First-principles data

Within r²SCAN+rVV10, a free-standing Hf0.5Zr0.5O2 slab (parent phase: monoclinic P21/c, orientation: (-111), cation layers: 2) (alternate-plane Hf/Zr ordering, with in-plane lattice relaxation, areas of the bulk-truncated slab, bare surfaces) (remark: this method missed its lab check) is found to have a (d_1,2 − d_bulk)/d_bulk for cation planes numbered from the face with higher E_vac of 2.7 %.
a free-standing (111) film of 5 cation layers cut from polar orthorhombic (Pca21) HfO2 (polar axis c, with 2 H2O taken up on each face and 1 × (H⁺ taken off on the positive face and H⁺ added on the negative face) per 45 Å² cell) was studied in r²SCAN+rVV10 (remark: not checked against measurements), where its bulk-referenced out-of-plane strain between cation planes 1 and 2 (labeled from the face with positive bound polarization charge) equals 0.1 %, its bulk-referenced out-of-plane strain between cation planes 2 and 3 (labeled from the face with positive bound polarization charge) equals -0.2 %, its bulk-referenced out-of-plane strain between cation planes 3 and 4 (labeled from the face with positive bound polarization charge) equals 0.0 % and its bulk-referenced out-of-plane strain between cation planes 4 and 5 (labeled from the face with positive bound polarization charge) equals 0.0 %.
a substrate-free film of 7 cation layers cut parallel to (11-20) from a wurtzite-type GaN crystal (P63mc) (unpassivated) was studied in r²SCAN+rVV10 (remark: this method missed its lab check), where its relative change in interlayer spacing from the bulk value for cation layers 1 and 2 (layer 1 at the surface, mean of the two faces) equals -16.1 %, its relative change in interlayer spacing from the bulk value for cation layers 2 and 3 (layer 1 at the surface, mean of the two faces) equals 3.9 % and its relative change in interlayer spacing from the bulk value for cation layers 3 and 4 (layer 1 at the surface, mean of the two faces) equals -0.9 %.
Within r²SCAN+rVV10, a free-standing ZrO2 slab (parent phase: monoclinic P21/c, orientation: (111), cation layers: 6) (unpassivated) (remark: this method missed its lab check) is found to have a relative change in interlayer spacing from the bulk value for cation layers 1 and 2 (layer 1 at the surface, mean of the two faces) of -0.2 %, a relative change in interlayer spacing from the bulk value for cation layers 2 and 3 (layer 1 at the surface, mean of the two faces) of 0.2 % and a relative change in interlayer spacing from the bulk value for cation layers 3 and 4 (layer 1 at the surface, mean of the two faces) of 0.2 %.
Within r²SCAN+rVV10, a free-standing (100)-cut membrane of rutile-structured TiO2 (P42/mnm) comprising 6 cationic layers (2×2 cell, with 3 × (O replaced by 2 F) on each face per 54 Å² cell) (remark: not checked against measurements) is found to have a relative change in interlayer spacing from the bulk value for cation layers 1 and 2 (layer 1 at the surface, mean of the two faces) of 10.5 %, a relative change in interlayer spacing from the bulk value for cation layers 2 and 3 (layer 1 at the surface, mean of the two faces) of -0.1 % and a relative change in interlayer spacing from the bulk value for cation layers 3 and 4 (layer 1 at the surface, mean of the two faces) of 0.6 %.
a free-standing (10-11) film of 3 cation layers cut from hexagonal (P-3m1) La2O3 (indexed with a = 3.9 Å, b = 3.9 Å, c = 6.1 Å, no adsorbates) was studied in r²SCAN+rVV10 (remark: this method missed its lab check; the film left that phase as it relaxed, and what it became depends on the search), where its (d_1,2 − d_bulk)/d_bulk for cation planes numbered from the face with higher E_vac equals 1.7 % and its (d_2,3 − d_bulk)/d_bulk for cation planes numbered from the face with higher E_vac equals 13.6 %.
Within r²SCAN+rVV10, a (100) slab in vacuum with 8 cation layers cleaved from bulk rock-salt MgO (space group Fm-3m) (2 by 2 cell, each surface having taken up 2 H2O for every 35 Å²) (remark: not checked against measurements) is found to have a relative change in interlayer spacing from the bulk value for cation layers 1 and 2 (layer 1 at the surface, mean of the two faces) of -0.5 %, a relative change in interlayer spacing from the bulk value for cation layers 2 and 3 (layer 1 at the surface, mean of the two faces) of 0.1 %, a relative change in interlayer spacing from the bulk value for cation layers 3 and 4 (layer 1 at the surface, mean of the two faces) of 0.0 % and a relative change in interlayer spacing from the bulk value for cation layers 4 and 5 (layer 1 at the surface, mean of the two faces) of -0.1 %.
a free-standing (110) film of 4 cation layers cut from rutile (P42/mnm) GeO2 (2×1 cell, with 5 H2O taken up on each face per 36 Å² cell) was studied in r²SCAN+rVV10 (remark: not checked against measurements), where its relative change in interlayer spacing from the bulk value for cation layers 1 and 2 (layer 1 at the surface, mean of the two faces) equals 0.0 % and its relative change in interlayer spacing from the bulk value for cation layers 2 and 3 (layer 1 at the surface, mean of the two faces) equals 0.0 %.
an unsupported ultrathin film of alpha-phase Ga2O3 (corundum, R-3c) consisting of 6 cation layers parallel to (0001) (indexed with a = 5.0 Å, b = 5.0 Å, c = 13.4 Å, no adsorbates) was studied in r²SCAN+rVV10 (remark: this method missed its lab check), where its relative change in interlayer spacing from the bulk value for cation layers 1 and 2 (layer 1 at the surface, mean of the two faces) equals -20.5 %, its relative change in interlayer spacing from the bulk value for cation layers 2 and 3 (layer 1 at the surface, mean of the two faces) equals 2.5 % and its relative change in interlayer spacing from the bulk value for cation layers 3 and 4 (layer 1 at the surface, mean of the two faces) equals 1.8 %.
a substrate-free film of 6 cation layers cut parallel to (0001) from a wurtzite-type AlN crystal (P63mc) (2×2 surface unit cell (33 Å²) with 3 each of OH⁻ and H⁺ adsorbed on the positive and negative sides, respectively) was studied in r²SCAN+rVV10 (remark: not checked against measurements), where its bulk-referenced out-of-plane strain between cation planes 1 and 2 (labeled from the face with positive bound polarization charge) equals 8.6 %, its bulk-referenced out-of-plane strain between cation planes 2 and 3 (labeled from the face with positive bound polarization charge) equals 0.2 %, its bulk-referenced out-of-plane strain between cation planes 3 and 4 (labeled from the face with positive bound polarization charge) equals 0.4 %, its bulk-referenced out-of-plane strain between cation planes 4 and 5 (labeled from the face with positive bound polarization charge) equals 0.4 % and its bulk-referenced out-of-plane strain between cation planes 5 and 6 (labeled from the face with positive bound polarization charge) equals 0.6 %.